First-principles data

- initially clean Mo(100) after adsorption of 1.3 N atoms per nm², reaction 1/2 N2(g) → N(surface), cell area 0.79 nm²: RPBE//r²SCAN+rVV10 (remark: r2SCAN+rVV10 missed its lab check; r2SCAN+rVV10's magnetism here may be an artefact) average ΔE of reaction over the coverage range from zero to the present coverage -1.91 eV
- NH2/NH-bearing a-Si3N4 in a rearranged geometry after 2.6 NH2 → Cl substitutions per nm², reaction NH2(surface) + HCl(g) → Cl(surface) + NH3(g), cell area 1.16 nm²: RPBE//r²SCAN+rVV10 (remark: not checked against measurements; its edge-sharing tetrahedra may be unusually reactive; one patch of a glass that a learned potential made) average ΔE of reaction over the coverage range from zero to the present coverage -0.45 eV, mean reaction energy between 1.7 nm⁻² and this coverage -0.33 eV
- initially clean Al(100) after adsorption of 18.9 H atoms per nm², reaction H(g) → H(surface), cell area 1.27 nm²: rev-vdW-DF2//r²SCAN+rVV10 (remark: r2SCAN+rVV10 missed its lab check) average ΔE of reaction over the coverage range from zero to the present coverage -2.40 eV
- reconstructed, initially clean β-Ga2O3(010) surface with 14.6 adsorbed H atoms per nm², reaction H(g) → H(surface), cell area 1.37 nm²: RPBE//r²SCAN+rVV10 (remark: not checked against measurements; a rebuilt layer, which a real surface needn't reach) average ΔE of reaction over the coverage range from zero to the present coverage -2.49 eV
- initially bare MgO(100), after replacing 0.7 O per nm² by 2 Cl each, reaction O(surface) + 2 HCl(g) → 2 Cl(surface) + H2O(g), 1.41 nm² cell: RPBE//r²SCAN+rVV10 (remark: not checked against measurements) average ΔE of reaction over the coverage range from zero to the present coverage -0.43 eV
- 4H-SiC(0001), with one H on each top Si atom, after adsorbing 6.1 H per nm², reaction 1/2 H2(g) → H(surface), cell area 0.98 nm²: rev-vdW-DF2//r²SCAN+rVV10 (remark: r2SCAN+rVV10 missed its lab check on metals; a rebuilt layer, which a real surface needn't reach; on the hexagonally stacked one of this polytype's two terraces) average ΔE of reaction over the coverage range from zero to the present coverage 0.21 eV, mean reaction energy between 4.1 nm⁻² and this coverage -0.25 eV
- clean p(2×2)-reconstructed Ge(100) surface with asymmetric (buckled) dimers after uptake of 9.4 H atoms/nm², reaction 1/2 H2(g) → H(surface), cell area 1.28 nm²: (RPA+rSE)@PBEsol//r²SCAN+rVV10 (remark: r2SCAN+rVV10 missed its lab check on metals; a rebuilt layer, which a real surface needn't reach) average ΔE of reaction over the coverage range from zero to the present coverage -0.40 eV
- fluorinated In2O3(111) (bixbyite), 3.4 bridging F per nm², after replacing each of 3.4 O per nm² with 2 F, reaction O(surface) + 2 HF(g) → 2 F(surface) + H2O(g), cell area 1.78 nm²: r²SCAN+rVV10 (remark: not checked against measurements; a rebuilt layer, which a real surface needn't reach) average ΔE of reaction over the coverage range from zero to the present coverage -1.51 eV, mean reaction energy between 2.3 nm⁻² and this coverage -1.40 eV
- hydroxylated monoclinic HfO2(-111), with 2.3 terminal OH and 2.3 bridging OH per nm², after replacing 4.6 OH per nm² by Cl, reaction OH(surface) + 1/2 Cl2(g) → Cl(surface) + 1/2 O2(g) + 1/2 H2(g), 1.31 nm² cell: r²SCAN+rVV10 (remark: not checked against measurements) average ΔE of reaction over the coverage range from zero to the present coverage 1.23 eV
- clean p(2×2)-reconstructed Si(100) surface with asymmetric (buckled) dimers after uptake of 8.5 F atoms/nm², reaction 1/2 F2(g) → F(surface), cell area 1.18 nm²: rev-vdW-DF2//r²SCAN+rVV10 (remark: r2SCAN+rVV10 missed its lab check on metals; a rebuilt layer, which a real surface needn't reach) average ΔE of reaction over the coverage range from zero to the present coverage -4.48 eV, mean reaction energy between 6.8 nm⁻² and this coverage -4.00 eV
- hydroxylated wurtzite ZnO(0001) with 5.6 nm⁻² bridging OH, dosed to an adsorbed HCl coverage of 3.7 nm⁻², reaction HCl(g) → HCl(surface, split or whole), cell area 1.08 nm²: RPA@PBEsol//r²SCAN+rVV10 (remark: not checked against measurements; a rebuilt layer, which a real surface needn't reach; the polar slab has an unscreened field) average ΔE of reaction over the coverage range from zero to the present coverage -1.97 eV
- initially bare NiAl(110), after adsorbing 13.0 S per nm², reaction 1/2 S2(g) → S(surface), 0.92 nm² cell: rev-vdW-DF2//r²SCAN+rVV10 (remark: r2SCAN+rVV10 missed its lab check; a rebuilt layer, which a real surface needn't reach) average ΔE of reaction over the coverage range from zero to the present coverage -1.89 eV, mean reaction energy between 8.7 nm⁻² and this coverage -1.45 eV
- Si0.5Ge0.5(100)-(2×1), with one H on each dimer atom, after replacing 4.9 H per nm² by F, reaction H(surface) + 1/2 F2(g) → F(surface) + 1/2 H2(g), 1.23 nm² cell: HSE06//r²SCAN+rVV10 (remark: r2SCAN+rVV10 missed its lab check on metals; a rebuilt layer, which a real surface needn't reach; one random arrangement of the alloy) average ΔE of reaction over the coverage range from zero to the present coverage -3.54 eV
- initially clean Pt(111) after adsorption of 15.0 O atoms per nm², reaction 1/2 O2(g) → O(surface), cell area 0.80 nm²: RPBE//r²SCAN+rVV10 (remark: r2SCAN+rVV10 missed its lab check; a rebuilt layer, which a real surface needn't reach; r2SCAN+rVV10's magnetism here may be an artefact) average ΔE of reaction over the coverage range from zero to the present coverage -0.40 eV, mean reaction energy between 11.2 nm⁻² and this coverage -0.17 eV
- rearranged form of α-cristobalite SiO2(101) with NH2, after replacing 3.7 NH2 per nm² by Cl, reaction NH2(surface) + HCl(g) → Cl(surface) + NH3(g), cell area 1.63 nm²: r²SCAN+rVV10 (remark: not checked against measurements; the surface is metastable, as it has a lower form) average ΔE of reaction over the coverage range from zero to the present coverage -0.29 eV, mean reaction energy between 2.5 nm⁻² and this coverage -0.26 eV
- AlN(10-10), with one NH2 on each top Al and one H on each top N, after adsorbing 8.6 HCl per nm², reaction HCl(g) → HCl(surface, split or whole), cell area 0.93 nm²: r²SCAN+rVV10 (remark: not checked against measurements) average ΔE of reaction over the coverage range from zero to the present coverage -1.44 eV, mean reaction energy between 6.5 nm⁻² and this coverage -1.46 eV
- hydroxylated α-Al2O3(0001) (15.3 μ-OH nm⁻²) after F-for-OH substitution at 10.2 nm⁻², reaction OH(surface) + 1/2 F2(g) → F(surface) + 1/2 O2(g) + 1/2 H2(g), cell area 1.37 nm²: RPBE//r²SCAN+rVV10 (remark: not checked against measurements) average ΔE of reaction over the coverage range from zero to the present coverage -0.98 eV
- initially clean Ir(111) after adsorption of 7.9 H atoms per nm², reaction 1/2 H2(g) → H(surface), cell area 0.76 nm²: r²SCAN+rVV10 (remark: this method missed its lab check) average ΔE of reaction over the coverage range from zero to the present coverage -0.57 eV, mean reaction energy between 5.2 nm⁻² and this coverage -0.49 eV
- initially bare TiN(100), after replacing 2.8 N per nm² by 3 Cl each, reaction N(surface) + 3/2 Cl2(g) → 3 Cl(surface) + 1/2 N2(g), cell area 0.71 nm²: RPBE//r²SCAN+rVV10 (remark: not checked against measurements; a rebuilt layer, which a real surface needn't reach) average ΔE of reaction over the coverage range from zero to the present coverage -3.84 eV
- initially clean Cu(111) after adsorption of 1.5 S atoms per nm², reaction S(g) → S(surface), cell area 0.66 nm²: RPBE//r²SCAN+rVV10 (remark: r2SCAN+rVV10 missed its lab check) average ΔE of reaction over the coverage range from zero to the present coverage -3.83 eV
- TiO2 (anatase) (101) surface, clean before treatment, with O loss of 5.2 atoms/nm² compensated by 2 Cl per lost O, reaction O(surface) + Cl2(g) → 2 Cl(surface) + 1/2 O2(g), cell area 1.16 nm²: rev-vdW-DF2//r²SCAN+rVV10 (remark: not checked against measurements) average ΔE of reaction over the coverage range from zero to the present coverage 0.10 eV
- hydroxylated m-ZrO2(-111) (4.5 bridging OH/nm²) after adsorption of 4.5 HF/nm², reaction HF(g) → HF(surface, split or whole), cell area 1.33 nm²: rev-vdW-DF2//r²SCAN+rVV10 (remark: not checked against measurements; a rebuilt layer, which a real surface needn't reach) average ΔE of reaction over the coverage range from zero to the present coverage -1.58 eV, mean reaction energy between 3.0 nm⁻² and this coverage -1.50 eV
- hydroxylated bixbyite Y2O3(111), with 3.1 bridging OH per nm², after replacing 3.1 OH per nm² by Cl, reaction OH(surface) + HCl(g) → Cl(surface) + H2O(g), cell area 1.94 nm²: HSE06//r²SCAN+rVV10 (remark: not checked against measurements) average ΔE of reaction over the coverage range from zero to the present coverage -0.73 eV, mean reaction energy between 2.1 nm⁻² and this coverage -0.33 eV
- surface formed by adsorbing 7.1 Cl per nm² on clean NiSi(010) (Miller indices in the Pnma cell whose shortest axis is b), reaction 1/2 Cl2(g) → Cl(surface), cell area 1.13 nm²: RPBE//r²SCAN+rVV10 (remark: not checked against measurements; a rebuilt layer, which a real surface needn't reach; the starting surface has a lower form) average ΔE of reaction over the coverage range from zero to the present coverage -1.61 eV, mean reaction energy between 3.5 nm⁻² and this coverage -1.29 eV
- Cl-covered RuAl(110) at a coverage of 4.0 Cl atoms/nm², starting from the clean surface, reaction 1/2 Cl2(g) → Cl(surface), cell area 1.00 nm²: RPBE//r²SCAN+rVV10 (remark: r2SCAN+rVV10 missed its lab check; r2SCAN+rVV10's magnetism here may be an artefact) average ΔE of reaction over the coverage range from zero to the present coverage -1.80 eV, mean reaction energy between 1.0 nm⁻² and this coverage -1.80 eV
- initially bare CoSi2(111), ending in a Si-Co-Si trilayer, after adsorbing 3.6 F per nm², reaction HF(g) → F(surface) + 1/2 H2(g), cell area 1.10 nm²: rev-vdW-DF2//r²SCAN+rVV10 (remark: not checked against measurements) average ΔE of reaction over the coverage range from zero to the present coverage -1.11 eV
- rearranged form of bare C54-TiSi2(001), after adsorbing 7.7 Cl per nm², reaction HCl(g) → Cl(surface) + 1/2 H2(g), cell area 1.57 nm²: RPBE//r²SCAN+rVV10 (remark: not checked against measurements; a rebuilt layer, which a real surface needn't reach) average ΔE of reaction over the coverage range from zero to the present coverage -0.98 eV
- HCl/a-InGaZnO4 (coverage 0.9 nm⁻², clean starting surface), reaction HCl(g) → HCl(surface, split or whole), cell area 1.16 nm²: r²SCAN+rVV10 (remark: not checked against measurements; one patch of a glass that a learned potential made) average ΔE of reaction over the coverage range from zero to the present coverage -2.62 eV
- initially clean Ni(111) after adsorption of 1.6 H atoms per nm², reaction H(g) → H(surface), cell area 0.62 nm²: rev-vdW-DF2//r²SCAN+rVV10 (remark: r2SCAN+rVV10 missed its lab check) average ΔE of reaction over the coverage range from zero to the present coverage -2.96 eV
- initially clean Pd(110) after adsorption of 7.0 Cl atoms per nm², reaction Cl(g) → Cl(surface), cell area 0.86 nm²: rev-vdW-DF2//r²SCAN+rVV10 (remark: r2SCAN+rVV10 missed its lab check; its electronic state is in doubt; r2SCAN+rVV10's magnetism here may be an artefact) average ΔE of reaction over the coverage range from zero to the present coverage -3.18 eV